Calculated properties

HSE06 gives the (110) facet of MgTaPt2 (#123) (6.1 Å film) a theoretical band gap of 0.00 eV.
PBEsol gives TiTaIn2 (#123) a theoretical band gap of 0.00 eV.
HSE06 predicts that a slab cut parallel to the (101) plane of Pt3Ga (about 9 Å thick, with Ni for the outermost Pt) has a theoretical band gap of 0.00 eV.
HISS gives BiGaO3 (#148) a theoretical band gap of 4.80 eV.
r2SCAN predicts that Mg8Pt2Ni (#12) has a theoretical band gap of 0.00 eV.
r2SCAN predicts that the (100) facet of SrMgPdGe2 (#119) (6.4 Å film) has a theoretical band gap of 0.00 eV.
HSE06 predicts that ZrMnCu4 (#216) has a theoretical band gap of 0.00 eV.
HSE06 predicts that BaMnP2Se8 (#147) (remark: doubtful: the gap is so narrow that the bands may be crossed or inverted) has a theoretical band gap of 0.12 eV.
HSE06 gives the (11-20) facet of HfZr2MoC4 (#160) (4.8 Å film) a theoretical band gap of 0.00 eV.
r2SCAN predicts that the (100) facet of K3H2F (#71) (9.7 Å film) has a theoretical band gap of 3.29 eV.
HSE06 predicts that ordered PbS0.6Te0.4 (#166) has a theoretical band gap of 0.85 eV.
vdW-DF-cx predicts that the (010) facet of ScBi2S4Cl (#12) (7.8 Å film) has a theoretical band gap of 1.63 eV.
HSE06 gives the (110) facet of Pd2Ag2Al (#139) (6.1 Å film) a theoretical band gap of 0.00 eV.
HSE12 predicts that Cd3HgS2Se2 (R3m) has a theoretical band gap of 1.42 eV.
HSE06 gives a slab cut parallel to the (001) plane of Au5Cu4 (about 7 Å thick, with Li for the outermost Au) a theoretical band gap of 0.00 eV.
PBEsol predicts that a slab cut parallel to the (11-20) plane of MgYPt4Al2 (about 9 Å thick (on the ordered crystal's own axes)) has a theoretical band gap of 0.00 eV.